Zn6Cu6Ca in Immm, no. 71 | r²SCAN | formation energy: -0.2 eV/atom
In3Pd4Sr2Ge in P-4m2, no. 115 | r²SCAN | formation energy: -0.7 eV/atom
Au2Rh2Ba3 in C2/m, no. 12 | r²SCAN | formation energy: -0.5 eV/atom
Zn3Au6Ag in P21/m, no. 11 | r²SCAN | formation energy: -0.2 eV/atom
Cs2AuI6Br in I4/mmm | r2SCAN+rVV10 | formation energy: -0.8 eV/atom
Cu2O5Se in C2/m, no. 12 | r²SCAN | formation energy: -0.7 eV/atom
Cu7Co in Fm-3m, no. 225 | r²SCAN | formation energy: 0.1 eV/atom
C2H2ClN3 in Pca21, no. 29 | r2SCAN+rVV10 | formation energy: 0.0 eV/atom
PuInRb2O6 in Fm-3m, no. 225 | r²SCAN | formation energy: -2.2 eV/atom
Ga5Au2Sr in Immm, no. 71 | r²SCAN | formation energy: -0.4 eV/atom
ZnGdRbSe3 in Cmcm, no. 63 | r2SCAN+rVV10 | formation energy: -1.6 eV/atom
In3Au2PtSc3 in P-62m, no. 189 | r²SCAN | formation energy: -0.9 eV/atom